Calculated properties

Task: estimate the AFQMC on cohesion (with the RPA's size correction) result for cubic BaF2 (Fm-3m).
Answer: AFQMC cohesive energy 5.356 eV/atom and correlation share of E$_{coh}$ 25 %
As measured, it has a cohesive energy of 5.31 eV per atom (heats of formation).